Calculated properties

Within r2SCAN meta-GGA, rhombohedral SrBiFeSnO6 [R3, no. 146] (remark: not the ground state) is found to have a magnetization M of 0.50 μ_B/atom. Within r2SCAN meta-GGA, tetragonal U2NBiTe2 [P-4m2, no. 115] is found to have a magnetization M of 0.91 μ_B/atom. tetragonal UNi5Si3 [P4/mmm, no. 123] was studied in GGA-PBEsol (remark: doubtful), where its magnetization M equals 0.28 μ_B/atom. orthorhombic Fe2Mn [Immm, no. 71] was studied in GGA-PBEsol (remark: not the ground state; doubtful), where its magnetization M equals 0.58 μ_B/atom.